Computed values

| formula | space group | system | functional | remark | unoccupied surface-state position below the conduction band edge [eV] | mean in-plane tensile surface stress [N/m] |
|---|---|---|---|---|---|---|
| NASICON-type CaTi4P6O24 | - | (0001) face, outermost layer Ti, subsurface 3 O | DFT (r2SCAN) | - | 0.27 | 2.0 |
| TlIn3S5 | C2/m | (100) surface, ending in TlS over In | DFT (r2SCAN) | - | 0.28 | 0.1 |
| tetragonal FeLaAsO | - | (102) face, outermost layer FeO, subsurface As | DFT (r2SCAN) | - | 0.10 | 0.9 |
| BaPr2ZnO5 (barium praseodymium zinc oxide) | I4/mcm, tetragonal | (102) face, outermost layer Pr, subsurface O | DFT (r2SCAN) | 4f levels left out | 0.22 | 0.3 |
| RbCuO | I4/mmm | (101) surface, ending in half a plane of Rb over O | DFT (r2SCAN) | - | 0.31 | 0.2 |
| Pt3V2S8 | Pbam | (100) surface, ending in S over Pt, S, S, V and S | DFT (r2SCAN) | - | 0.17 | 0.0 |
| BaLa2Cr2TiO9 | Cmmm | (110) surface, ending in half a plane of BaO over CrO2 | r²SCAN+U | - | 0.49 | 0.4 |
| MnCs4As2S8 | P-1, triclinic | (010) face, outermost layer Cs, subsurface S | r²SCAN+rVV10 | - | 1.35 | 0.1 |
| NaNdO2 (sodium neodymium oxide) | I4_1/amd, tetragonal | (101) face, outermost layer Na, subsurface O | DFT (r2SCAN) | 4f levels left out | 0.35 | 0.3 |
| Ba3MnNb2O9 | P-3m1 | (0001) surface, ending in half a plane of Mn over Ba | r²SCAN+U | - | 0.78 | -0.6 |
| pyrite-type MgTe2 | - | (210) face, outermost layer a half layer of Mg, subsurface Te | r²SCAN+rVV10 | - | 0.13 | 0.4 |
| VO | Pmmn | (010) surface, ending in VO over VO | r²SCAN+U | - | 1.48 | 2.4 |